Ca3Hf5C5O3 (P4/nmm) was studied in r²SCAN, where its volume equals 13 Å³/atom.
Within HSE06+D3, NaLiCdSnS4 (Pc) is found to have a volume of 24 Å³/atom.
Nb2GeC MAX phase (P6_3/mmc) was studied in r²SCAN+rVV10, where its density equals 7.88 g/cm³, its energy above competing phases equals -6 meV/atom, its cohesive energy equals 6.95 eV/atom and its states at Fermi level equals 0.32 per eV per atom. When it is measured, the density is 7.7 g/cm³ (theoretical density from lattice parameters).
Within r²SCAN, half-Heusler HfNiSn (F-43m) is found to have a density of 10.54 g/cm³, an energy above competing phases of -199 meV/atom and a cohesive energy of 5.44 eV/atom. Measurements on it find a density of 10.5 g/cm³ (AgAsMg type, powder, X-ray density).
Within r²SCAN, In7Ga8Al16IrO48 (101) (P1) is found to have a surface energy of 0.6 J/m2.
GeSi11C12 (P31m) was studied in r²SCAN+rVV10, where its calculated band gap equals 2.5 eV.
The (011) surface of GeO2 (Pbcn) was studied in r²SCAN, where its surface energy equals 1.4 J/m2.
TaS (P4/nmm) was studied in r²SCAN+rVV10, where its volume equals 15 Å³/atom.
Within r²SCAN, K2W2O7 (010) (Cmce) is found to have a surface energy of 0.3 J/m2.
An O interstitial in AlB2-type NbB2 was studied in r²SCAN, where its binding energy of one added O atom equals -1.60 eV and its volume that one added O atom takes up equals 12.6 Å³.
A dilute Cu solute in NbW8 (I4/mmm) was studied in r²SCAN, where its heat of solution of Cu equals 1.84 eV, its heat of solution of Cu at saturation equals 1.84 eV, its change of volume by one atom of Cu equals -4.8 Å³ and its excess of the heat at saturation over that from the element equals 0.00 eV.
Zn3Ge7P6 (P-4m2) was studied in HSE, where its calculated band gap equals 0.5 eV.
SrPd2Bi2 (104) (P4/nmm) was studied in r²SCAN, where its surface energy equals 0.7 J/m2.
Al2Se3 (Imm2) was studied in r²SCAN, where its bulk modulus equals 33 GPa.
Within r²SCAN, BaTiN2 (P3121) is found to have a volume of 18 Å³/atom.
PbO2 (Pa-3) was studied in HSE06 with spin-orbit coupling, where its excess of the least direct gap over the band gap by HSE06 with spin-orbit coupling equals 0.00 eV and its narrowing of HSE06's band gap by spin-orbit coupling equals 0.60 eV.
Within r²SCAN+rVV10, Ga3Al2O6(AsO4) (R-3) is found to have an electrons' distance to the next band at their edge of 1.18 eV, a holes' least distance to the next band, among the states near their edge of 0.45 eV, a hole mass in the lightest direction of 4.21 mₑ, a distance from the holes' edge to the other spin's of 0.00 eV and a holes' distance to the next band at their edge of 0.88 eV.
BeAlGeN3 (Cmc21) was studied in r²SCAN, where its formation energy equals -1.0 eV/atom.
La16ZnPdIn14O48 (P-1) was studied in r²SCANh, where its formation energy equals -2.8 eV/atom.
CaPd2Zn4 (P42/mnm) was studied in r²SCAN, where its density equals 7.27 g/cm³, its energy above competing phases equals 17 meV/atom, its cohesive energy equals 2.82 eV/atom and its states at Fermi level equals 0.31 per eV per atom.
Within r²SCAN, TiO (Pm-3m) is found to have a density of 4.76 g/cm³, an energy above competing phases of 144 meV/atom, a cohesive energy of 6.42 eV/atom and a states at Fermi level of 0.57 per eV per atom. In experiments on TiO (cubic NaCl type, Fm-3m), the density is 4.88 g/cm³. In experiments on TiO (phase not stated), the cohesive energy is 6.44 eV per atom.
Pt2Ag2B (P4/mbm) was studied in r²SCAN, where its magnetic moment equals 0.0 μB/atom.
Within the study of a defect (r²SCAN, against HSE06's band edges), interstitial H in ScInO3 (R3c) is found to have a defect's formation energy in mid-gap, under the growth that favours it of 0.34 eV.
LiAlTe2 (R3) was studied in G0W0 from r²SCAN (with r²SCAN's spin-orbit coupling added), where its calculated least direct gap by G0W0 with spin-orbit coupling equals 3.82 eV and its calculated excess of the least direct gap over the band gap by G0W0 with spin-orbit coupling equals 0.16 eV.
YHfZrO5Cl (P2_1/c) was studied in r²SCAN+rVV10, where its volume equals 13 Å³/atom.
Within r²SCAN+DMFT at 600 K, paramagnetic, PbCu2O4 (I4_1/a) (double counting: following, kelvin: 600) is found to have a paramagnet's largest lasting local moment along one axis by DMFT of 0.78 μB.
Within r²SCAN, Zr19VSb12N3Te (P312) is found to have a largest atomic moment of 1.82 μB, a magnetisation of 0.00 T, a size of the spin polarisation at Fermi level of 0.00 % and a lead of parallel spins over the best other order of -19.4 meV per magnetic atom.
Within r²SCAN, La4CrHfRu2O12 (P2_1/c) is found to have a density of 7.69 g/cm³, an energy above competing phases of 89 meV/atom and a cohesive energy of 6.55 eV/atom.
Within r²SCAN, Al12Hf35N25 (Amm2) is found to have a volume of 14 Å³/atom.
Ca16La7BeSb8O48 (P1) was studied in r²SCANh, where its volume equals 14 Å³/atom.
Within r²SCAN, BeSiN2 (Pmc2_1) is found to have a magnetic moment of 0.0 μB/atom.
Within r²SCAN+rVV10, Nd3PtCl3 (I4_132) is found to have a density of 6.11 g/cm³, an energy above competing phases of -9 meV/atom and a states at Fermi level of 0.48 per eV per atom.